First-principles data

According to PBE, ZrSi3C2Ge2 (Cmm2) (at 5 GPa) has an average DOS within approximately ±0.2 eV of the Fermi level of 0.271 states/eV per atom.